compound & case & method & remark & quadrupole coupling C_Q of ⁷¹Ga [MHz] \\
\hline
amorphous gallium-zinc oxide (5:1 Ga:Zn) & Ga atom (bonded to 5 O at 1.83 to 2.18 Å), defect-free, quenched sample 4 & LAK on r2SCAN geometries & such values missed their lab check; a learned potential made the glass & -10.8 \\